First-principles data

Formula & Space group & Case & Method & Remark & Result \\
\hline
VIrBe2 & Fm-3m & - & DFT (r2SCAN) & - & average volume per atom 11.0 Å3/atom \\
orthorhombic MnFe₃B₅ & Cmcm, orthorhombic & - & DFT (r2SCAN) & - & shear modulus G 167 GPa; Young's modulus (Y) 404 GPa \\
rhombohedral MnSb₂Se₄ & R3̄m, rhombohedral & - & r2SCAN+rVV10 & - & formation energy from the elements -0.45 eV per atom \\
Sr3PbTe4 & Pm-3m & - & r2SCAN+rVV10 & - & formation energy from the elements -1.65 eV per atom \\
NaNdF4 & P3 & (01-11) surface & DFT (r2SCAN) & - & specific surface energy 0.76 J m⁻² \\
triclinic In₂HfO₅ & P1, triclinic & - & DFT (r2SCAN) & - & average volume per atom 12.5 Å3/atom \\
tetragonal YRh₂PdPt₄Al₄ & I4/mmm, tetragonal & - & DFT (r2SCAN) & - & average volume per atom 14.9 Å3/atom \\
orthorhombic CaCuO₂ & Cmcm, orthorhombic & - & r2SCAN+U & - & average volume per atom 12.5 Å3/atom \\
Cu2BeO4 & Pnma & - & hybrid DFT (HSE06) & - & theoretical E_gap 1.84 eV \\
NaMgAlIrO6 & R3 & - & r2SCAN+rVV10 & the magnetic order is undecided & maximum atomic magnetic moment μ_max 1.08 μB; volume magnetization μ0M 0.00 T \\
tetragonal CaMg₃Te₄ & P4/mmm, tetragonal & - & r2SCAN+rVV10 & - & shear modulus G 32 GPa; Young's modulus (Y) 78 GPa \\
triclinic Sr₃WTe₅ & P1̄, triclinic & - & DFT (r2SCAN) & - & volumetric mass density 5.76 g/cm^3; formation energy ΔEcp relative to the most competing phases 56 meV/atom; atomization energy per atom 4.09 eV per atom; density of states at the Fermi energy 0.07 per eV per atom \\
cubic Tl₄SiO₄ & P2₁3, cubic & - & DFT (r2SCAN) & - & volumetric mass density 7.93 g/cm^3; formation energy ΔEcp relative to the most competing phases 25 meV/atom; atomization energy per atom 4.20 eV per atom \\
triclinic RhV₂O₅ & P1, triclinic & - & r2SCAN+U & - & average volume per atom 10.4 Å3/atom \\
monoclinic NiCu₄P₃ & Cc, monoclinic & spin-unpolarized & r2SCAN+rVV10 & - & volumetric mass density 6.35 g/cm^3; atomization energy per atom 4.13 eV per atom; density of states at the Fermi energy 0.161 per eV per atom \\
monoclinic BaZn₃O₄ & P2₁, monoclinic & - & DFT (r2SCAN) & - & average volume per atom 14.0 Å3/atom \\
tetragonal HfFeGaH & P4/nmm, tetragonal & - & DFT-PBEsol & - & average volume per atom 11.8 Å3/atom \\
triclinic Ag₂Cu₂O₂(SeO₃) & P1̄, triclinic & - & r2SCAN+rVV10 & - & volumetric mass density 6.60 g/cm^3; formation energy ΔEcp relative to the most competing phases 111 meV/atom; atomization energy per atom 3.72 eV per atom \\
trigonal Ba₂La₄Al₃Ti₂WO₁₈ & P3̄, trigonal & - & hybrid DFT (HSE06) & - & maximum atomic magnetic moment μ_max 1.31 μB; energy by which FM order is favored over the best competing order -14 meV per magnetic atom \\
triclinic LuOsPd & P1, triclinic & - & DFT (r2SCAN) & - & volumetric mass density 14.64 g/cm^3; formation energy ΔEcp relative to the most competing phases 145 meV/atom; atomization energy per atom 6.05 eV per atom; density of states at the Fermi energy 0.60 per eV per atom \\
monoclinic AlMoO₃(PO₄) & P2₁/c, monoclinic & - & r2SCAN+rVV10 & - & average volume per atom 13.6 Å3/atom \\
tetragonal CrMn₂Pd & P4/mmm, tetragonal & - & DFT (r2SCAN) & - & average volume per atom 14.5 Å3/atom \\
monoclinic CuTaF₈ & P2₁/c, monoclinic & - & r2SCAN+rVV10 & - & volumetric mass density 5.09 g/cm^3; formation energy ΔEcp relative to the most competing phases 15 meV/atom; atomization energy per atom 4.71 eV per atom \\
tetragonal TiTaFe₄SnGe & P4/mmm, tetragonal & - & DFT (r2SCAN) & - & average volume per atom 13.7 Å3/atom \\